Calculated properties

compound, symmetry, case, theory, result
In4GaBAs6, "P1, No. 1", "neutral In monovacancy (site 3 of 4), 36-atom cell", HSE06, theoretical largest gap near EF 0.315 eV; theoretical HOMO-LUMO gap 0.000 eV
Rb2CuF5, "P4/mmm, No. 123", "F-site Cl (5-fold site), 1 in 20", PBEsol, theoretical largest gap near EF 3.963 eV; theoretical HOMO-LUMO gap 0.000 eV
Ag2Cr3TaS8, R-3m, -, HSE06, theoretical largest gap near EF 0.560 eV; theoretical HOMO-LUMO gap 0.560 eV; largest local magnetic moment (spin contribution) 3.083 Bohr magnetons
MnCl2Br2, "P-1, No. 2", "Mn-site Nb, 1 in 6", HSE06, theoretical largest gap near EF 1.066 eV; theoretical HOMO-LUMO gap 1.066 eV; net spin magnetic moment per cell 16 Bohr magnetons; largest local magnetic moment (spin contribution) 4.046 Bohr magnetons